1. YZrCu in Cmcm: DFT (r2SCAN) states at the Fermi level 0.68 per eV per atom
2. triclinic C12H12Br2N2Zn in #2: r2SCAN+rVV10 gap slope with pressure -59.0 meV/GPa, computed gap slope with log volume 0.81 eV, computed least direct gap slope with log volume 0.72 eV, hydrostatic bulk modulus 13.7 GPa
3. monoclinic RbHoSnTe3 in #11: r2SCAN+rVV10 hole mass (along b) 0.70 m_e, hole mass (along [101]) 0.87 m_e, hole mass (at 14° from [10−1]) 9.1 m_e
4. orthorhombic MgMn4O8 in #44: r2SCAN+U mean electron mass 0.94 m_e
5. Cs2GeSe4 in C2/m: r2SCAN+rVV10 nearest neighbours (Ge–Se) 2.28 Å, nearest neighbours (Se–Se) 2.37 Å, nearest neighbours (Cs–Se) 3.63 Å
6. monoclinic LiBa4Mo2N7 in #13: DFT (r2SCAN) computed band gap 2.2 eV
7. YAgZnF6 in P-31c: r2SCAN shifted to the HSE06 gap refractive index at long wavelengths 1.51, electronic permittivity 2.28, refractive index at 589 nm 1.52, birefringence at long wavelengths 0.031, birefringence at 589 nm 0.032, Abbe number 72
8. rhombohedral PrZr3F15 in #160: DFT (r2SCAN) mean electron mass 20.00 m_e
9. Ti5NbRh6 in Immm: DFT (r2SCAN) reflectance (450 nm) 51 %, reflectance (550 nm) 55 %, reflectance (633 nm) 59 %, reflectance (650 nm) 60 %
10. cubic Rb2CdPuO6 in #225: DFT (r2SCAN) electrons per atom (filled shells, Pu 5f) 4.8, band centre from the Fermi level (filled shells, Pu 5f) -1.93 eV, electrons per atom (filled shells, O 2p) 4.7, band centre from the Fermi level (filled shells, O 2p) -2.02 eV
11. cubic TaNb6Ga in #200: DFT (r2SCAN) elastic constant (C11) 278 GPa, elastic constant (C12) 127 GPa, elastic constant (C44) 67.9 GPa
12. C16H17N in P21: r2SCAN+rVV10 electrons per atom (filled shells, C 2p) 2.9, band centre from the valence band top (filled shells, C 2p) -4.42 eV, electrons per atom (filled shells, H 1s) 0.7, band centre from the valence band top (filled shells, H 1s) -5.47 eV, electrons per atom (filled shells, N 2p) 3.5, band centre from the valence band top (filled shells, N 2p) -3.36 eV
13. Nb2RhPt in P4/mmm: DFT (r2SCAN) shear modulus 102 GPa, Young's modulus 270 GPa, Poisson ratio 0.32, density 12.7 g/cm³, hydrostatic bulk modulus 243 GPa, universal anisotropy index 1.6
14. orthorhombic Rb4P2Se6·4H2O in #58: r2SCAN shifted to the HSE06 gap refractive index at long wavelengths 2.01, electronic permittivity 4.02, refractive index at 589 nm 2.10, birefringence at long wavelengths 0.140, birefringence at 589 nm 0.177, onset of direct absorption at 1 per μm 3.23 eV
15. orthorhombic KBa2O in #67: r2SCAN+rVV10 mean Bader charge (K) 0.17 e, mean Bader charge (Ba) 0.65 e, mean Bader charge (O) -1.48 e
16. tetragonal Nb14WGa in #123: DFT (r2SCAN) interband ε2 (3 eV) 18, interband ε2 (5 eV) 18